Calculations on the O interstitial near the amorphous HfO2/monolayer MoS2 interface (at a depth of 3.7 Å in amorphous HfO2 from interface 2, bonded to 1 Hf + 1 O for q = +1 and to 3 Hf for q = -2) with HSE06+D3(BJ) (remark: one site in one model; the defect moves or rebonds away from this site; its depth differs with its charge; this method missed its lab check) yield an ε(0/-2) − E_VBM (monolayer MoS2) of 1.32 eV, a (0/-2) CTL below the CBM of monolayer MoS2 of 0.80 eV, a (0/-2) charge transition level above the VBM of amorphous HfO2 of 2.19 eV and an EC − Et (0/-2, a-HfO2) of 3.37 eV.
With r2SCAN+rVV10, we obtain for the Mo_Al defect near the amorphous Al2O3/1L MoS2 interface (2.3 Å deep in the a-Al2O3 layer measured from interface 1, bonded to 4 O) (remark: one site in one model; one charge is only metastable; the same calculation in HSE06 missed its lab check) an ε(+1/0) − E_VBM (monolayer MoS2) of 2.16 eV.